DFT results

DD-PBE0 on HSE06 geometries predicts that the (C_Si–Ge_Si) defect complex in α-quartz SiO2 [P3221, no. 154] (charge +1, spin 1/2, about C1 symmetry, nucleus: O with 1 Si at 1.66 Å, with the most spin) has an isotropic ¹⁷O hyperfine coupling a of -49.2 MHz, an axial ¹⁷O hyperfine coupling b (A∥ = a + 2b) of -137 MHz, a quadrupole coupling eQVzz/h of ¹⁷O of -16.2 MHz and a net spin on the atom (in its Voronoi cell) of 0.952 electrons.

r2SCAN ΔSCF on HSE06 geometries predicts that an O atom (bonded to 1 Si at 1.66 Å and 1 Hf at 1.98 Å with an angle of 104°; 2.1 Å from the defect's centre; 0.7 Å into the amorphous SiO2 from the interface) at interstitial H (charge -1; 2.3 Å into the amorphous SiO2 from the interface) in a stack of monoclinic HfO2(001)/amorphous SiO2 stack (remark: atoms' shifts narrowly missed their lab check; one small model of the interface; includes a wider rearrangement of the stack; atoms move off their sites; includes this model's interface dipole) has a core-level O 1s binding-energy shift (relative to the mean line inside the monoclinic HfO2 without the defect) of -1.44 eV.

RPBE ΔSCF on r2SCAN+rVV10 geometries predicts that a surface Mo atom (bonded to 10 Mo, and to 2 C of the adsorbate; level with the adsorbate-free surface's top heavy atom; one of 2 alike) beside the adsorbed product of the step W(CO)5* → W(CO)4* + CO* (earlier: W(CO)6 dissociates at its bond to CO) on bare Mo(110) (coverage 0.89 per nm²) (remark: its lab check passed, but had no case like this; the product may have lower forms) has a core-level Mo 3d5/2 binding energy (from the Fermi level, calibrated to one measured line) of 227.61 eV and a core-level Mo 3d5/2 binding-energy shift (relative to the substrate's own line) of -0.29 eV.

optB88-vdW//r2SCAN+rVV10 gives the reaction HfCl4 → HfCl3* + Cl* at a full inhibitor layer of benzotriazole (bound by benzotriazole → C6H5N3*; 1.9 per nm²) on bare Ru(0001) slab (1.57 nm² surface unit cell) (remark: not checked against measurements) a transition-state energy (relative to the separated reactants) of -2.12 eV, an activation barrier (from the adsorbed state) of 0.18 eV, a shift of the transition-state energy by the inhibitor (inhibited less uninhibited surface, each at its best site) of 0.13 eV and a reaction energy (from the separated reactants to the adsorbed products) of -2.17 eV.

harmonic transition-state theory on r2SCAN+rVV10//rev-vdW-DF2 predicts that the reaction ScCp2Cl* + Al* → ScCp2* + AlCl* on Al/Sc-terminated Al3Sc(111) (remark: the same calculation in rev-vdW-DF2 missed its lab check on barriers) has a log10 of the forward rate constant in s⁻¹ (200 °C, per site at unit coverages) of 7.5, a log10 of the forward rate constant in s⁻¹ (300 °C, per site at unit coverages) of 8.4, a log10 of the forward rate constant in s⁻¹ (400 °C, per site at unit coverages) of 9.1 and a log10 of the backward rate constant in s⁻¹ (300 °C, per site at unit coverages) of 8.2.

r2SCAN + Landauer transport gives an Ti-terminated rock-salt TiN(111) barrier layer of 7 atomic planes between fcc Cu(111) leads (written from the bottom layer up, lattice-matched with 13:9:13 surface cells, strains up to 1%, close-packed rows misoriented by 14° at the lower interface and 14° at the upper, upper lead in the same crystal orientation as the lower) (remark: this method missed its lab check on sharp joins of pure metals; an idealized interface) a specific resistance of 3.88 fΩ m², a mean electron reflection probability of 81.2 % and a Landauer conductance per area of 0.2093 ×10¹⁵ S/m².

r2SCAN meta-GGA gives an O atom (bonded to 1 In and 3 Zn; to 4 Zn without the defect; 2.20 Å from the defect) at an O vacancy (charge +2; the missing O was bonded to 2 In and 2 Zn; nearest metals Zn at 2.1 Å, In at 2.1 Å, In at 2.5 Å, Zn at 2.7 Å and Zn at 3.3 Å) in amorphous phase of In-Ga-Zn-O with 1:1:2 cation stoichiometry (remark: such values missed their lab check; a learned potential made the glass) a quadrupole coupling C_Q of ¹⁷O of 4.06 MHz and a field-gradient asymmetry η of 0.84.

r2SCAN meta-GGA predicts that an O atom (bonded to 1 In, 1 Ga and 1 Zn; 2.80 Å from the defect) at an O vacancy (charge 0; the missing O was bonded to 1 In, 1 Ga and 2 Zn; nearest metals In at 1.7 Å, Zn at 1.9 Å, Zn at 2.1 Å, Ga at 2.6 Å and In at 3.3 Å) in non-crystalline InGaZnO4 (remark: such values missed their lab check; a learned potential made the glass) has a quadrupole coupling C_Q of ¹⁷O of 5.28 MHz and a field-gradient asymmetry η of 0.42.

HSE06//r2SCAN+rVV10 predicts that the removal of one surface atom as SiH3(g) on H-covered Si(111) at 10.4 H atoms/nm², starting from the clean (2×2) reconstruction with adatoms and rest atoms (surface unit cell of 1.53 nm²) (remark: not checked against measurements; a rebuilt layer, which a real surface needn't reach; an upper bound) has a removal energy (at the easiest site found, with any ligands taken from the surface) of 2.92 eV.

r2SCAN+rVV10 gives In- and Ta-codoped o-ZrO2 (Pca2₁), In at 3.12% and Ta at 3.12% of the cation sublattice (0 GPa, one Zr30InTaO64 quasirandom supercell, spatially uniform +P to −P switching, cross-plane oxygen motion through Pbcm) (remark: not checked against measurements) a switching barrier of 129.9 meV per formula unit, an energy of the reversed state relative to the start, with the dopants left in place of -0.3 meV per formula unit and a spontaneous polarization (half the charge switched along c) of 66.8 μC/cm².

As measured, Pt3O4 (Pm-3n) has a = 5.585 Å (NaxPt3O4 type, X-ray powder diffraction). r2SCAN meta-GGA predicts that Pt3O4 [Pm-3n] has a lattice constant a of 5.594 Å.

ωB97M-V//ωB97X-D3(BJ) predicts that gaseous GeH(SiH3) (name: hydrido(silyl)germanium) (remark: not checked against measurements) has an adiabatic ionization energy (the cation is rearranged) of 7.92 eV, a vertical electron affinity of 1.40 eV, an adiabatic electron affinity of 1.53 eV and an anion vertical detachment energy of 1.60 eV.

PBE0-D3(BJ)/SMD//B3LYP-D4 gives the breaking of the Ge-O bond in a cluster model of SiGe, GeH2(SiH3)-OH, on reaction with H3PO4 in the aqueous phase (3 additional explicit water molecules, 1 M etchant, associative mechanism) (remark: this method missed its lab check; no saddle was found, so a constrained structure stands in for it) a Gibbs energy of the second transition state relative to the separated reactants (Ge-O breaks, 25 °C) of 15.1 kJ/mol.

scalar-relativistic Hartree-Fock gives an isolated pair of neutral Cr and Tl atoms (lowest electronic state found, head-on collision, by centre-of-mass energy) (remark: not checked against measurements) a distance of closest approach (at 300 eV) of 0.891 Å, a distance of closest approach (at 1000 eV) of 0.655 Å and a distance of closest approach (at 3000 eV) of 0.4709 Å.

CCSD(T)//ωB97X-D3(BJ) predicts that gaseous SeH(NMe2) (name: (dimethylamido)hydridoselenium) (remark: not checked against measurements) has a vertical ionization energy of 9.06 eV, an adiabatic ionization energy of 7.77 eV, an adiabatic electron affinity (the anion is in loosely held pieces) of 0.42 eV and an anion vertical detachment energy (the anion is in loosely held pieces) of 2.52 eV.

ωB97X-D3(BJ) gives gaseous RhOF2⁺ (singlet, cation of: difluorooxorhodium) (remark: a ground state's spin is unsure) a Hirshfeld charge on the Rh atom of 1.14 e, a Hirshfeld charge on the O atom of 0.07 e and a Hirshfeld charge on each F atom of -0.10 e.

rev-vdW-DF2 predicts that the reaction Ni(acac)* → Ni(CH3C(O)CHC(CH2)O)* + H* on Ni/Si-terminated NiSi(010) (axes b < a < c) (acac: acetylacetonate) (remark: this method missed its lab check) has an activation barrier from the adsorbed reactant of 0.81 eV.

LAK + Boltzmann transport with a constant relaxation time predicts that D019 Mg0.25Cd0.75 (r2SCAN lattice parameters and atomic positions) (remark: the same calculation in r2SCAN missed its lab check on Hall coefficients for a constant mean free path) has an ordinary weak-field Hall coefficient at 295 K (negative if electron-like) (field along a) of 1.79 ×10⁻¹⁰ m³/C, an ordinary weak-field Hall coefficient at 295 K (negative if electron-like) (field along c) of -0.381 ×10⁻¹⁰ m³/C and an ordinary weak-field Hall coefficient at 295 K (negative if electron-like) (averaged over directions) of 1.06 ×10⁻¹⁰ m³/C.

r2SCAN meta-GGA gives gadolinium and gallium co-doped monoclinic Hf0.5Zr0.5O2 (P21/c) on 6.25% and 6.25% of cation sites respectively, with 3.12% of O sites vacant for charge compensation (fully relaxed Hf14Zr14Gd2Ga2O62 supercell, one special quasi-random structure) a mean static permittivity (at fixed strain) of 19.4, a lowest principal static permittivity (at fixed strain) of 16.4, a middle principal static permittivity (at fixed strain) of 20.4 and a highest principal static permittivity (at fixed strain) of 21.3.

r2SCAN+rVV10//rev-vdW-DF2 gives atomic H adsorbed on Ir(111) precovered with 1.2 (EtCp) per nm² (1.61 nm² cell) (remark: the same calculation in rev-vdW-DF2 missed its lab check on clean surfaces; the clean surface's cell may differ in width) a change in adsorption energy from the clean surface (positive if weaker) of 0.16 eV.

r2SCAN meta-GGA predicts that Mg_i in ferroelectric LiTaO3 [R3c, no. 161] (remark: the guest may have taken a host atom's site) has a distance from the Mg atom to its nearest neighbour, O (charge +2) of 2.01 Å.

r2SCAN+rVV10 predicts that a lone molybdenum adatom on monolayer WS2 (remark: this method missed its lab check on barriers; functionals disagree on its spin) has a hopping diffusion barrier in the easiest direction of 0.081 eV.

rev-vdW-DF2 predicts that the reaction SiBrN(CH3)2* → N(CH3)2* + SiBr* on Si-terminated tetragonal MoSi2(112) has a N-Si distance in the transition state (breaking bond) of 2.49 Å, a magnitude of the transition state's imaginary frequency (rigid slab) of 42 cm-1, a net Bader charge on the adsorbate in the transition state of -0.76 e and a zero-point correction to the forward barrier of -0.04 eV.

r2SCAN meta-GGA gives amorphous MgSiO3 with one added Ru atom (charge q = +1, average of all cells) (remark: not checked against measurements; a learned potential made the glass; a lower path may be missing) a barrier to migrate 10 Å from its lowest site of 2.12 eV.

r2SCAN meta-GGA predicts that a Zn atom (bonded to 4 O; 3.10 Å from the defect) at an O vacancy holding one H (charge +1; as H on metal; the missing O was bonded to 3 In; nearest metals In at 2.0 Å, In at 2.2 Å, In at 2.2 Å, Ga at 3.0 Å and Zn at 3.1 Å) in amorphous phase of In-Ga-Zn-O with 4:2:3 cation stoichiometry (remark: not checked against measurements; a learned potential made the glass; without the cell's charged background, about 0.2 eV higher per unit of positive charge; with the core hole its sign may differ) has an initial-state Zn 1s binding-energy shift (relative to its element's mean in the defect-free film) of -0.14 eV and an initial-state Zn 1s binding-energy shift (relative to the same atom without the defect) of 0.06 eV.

r2SCAN meta-GGA gives CrB-type YGe (r2SCAN-optimized geometry with lattice parameters c < a < b) a ballistic conductance per area (across the (111) plane) of 0.495 ×10¹⁵ S/m².

ωB97M(2)//PBE0-D3(BJ) gives the gas-phase reaction SnH3(NHtBu) → SnH3(NH2) + Me2C=CH2 (remark: not checked against measurements) an activation enthalpy at 298 K (one step) of 275.6 kJ/mol.

ωB97X-D3(BJ) gives gaseous MoF6⁺ (doublet, cation of: molybdenum hexafluoride) a zero-point energy of 0.383 eV, a lowest harmonic wavenumber of 86 cm-1 and a highest harmonic wavenumber of 871 cm-1.

ωB97M-V//ωB97X-D3(BJ) gives the gas-phase dissociation Si2H5Cl⁻ → SiH2Cl⁻ + SiH3 (parent molecule: chlorodisilane) (remark: not checked against measurements) a dissociation energy at 0 K of 1.50 eV.

r2SCAN meta-GGA gives the bcc Ta Σ3[1-10](552)/(112) ATGB (remark: not checked against measurements; may depend on the cell's size) a work of separation of 4.56 J/m².

HSE06 + transition-state theory with r2SCAN prefactors predicts that interstitial H in amorphous In-Zn oxide (In:Zn = 1:3) (mean over sites) (remark: a learned potential made the glass; not checked against measurements) has a log10 of the lowest-barrier hop's rate per second (charge +1, the proton moves to another O, at 100 °C) of 5.7, a log10 of the lowest-barrier hop's rate per second (charge +1, the proton moves to another O, at 250 °C) of 7.8 and a log10 of the lowest-barrier hop's rate per second (charge +1, the proton moves to another O, at 400 °C) of 9.0.

HSE06 on r2SCAN geometries gives an O atom (bonded to 4 In; 3.68 Å from the defect) at an O vacancy holding one H (charge +1; as H on metal; the missing O was bonded to 4 In; nearest metals In at 2.2 Å, In at 2.2 Å, In at 2.3 Å, In at 2.3 Å and In at 3.4 Å) in amorphous phase of In-Ga-Zn-O with 10:1:1 cation stoichiometry (remark: such values missed their lab check; a learned potential made the glass) a quadrupole coupling C_Q of ¹⁷O of 2.85 MHz.